Calculated properties

* TiWMoReS8 (Pmm2): PBE+D3(BJ) density 6.157 g/cm³, mean distance to the nearest neighbour 2.391 Å, lattice constant a 3.158 Å, lattice constant b 11.94 Å, lattice constant c 5.510 Å, mean distance from W to its 6 nearest neighbours 2.406 Å
* (100)-oriented ordered Hf0.5Ti0.5O2 surface (I-4m2), 5.8 Å thick: DFT-PBEsol (remark: doubtful: the cells may differ in a second way, such as a distortion that only some of them made, so their differences needn't come from the stated change) surface energy 0.87 J/m2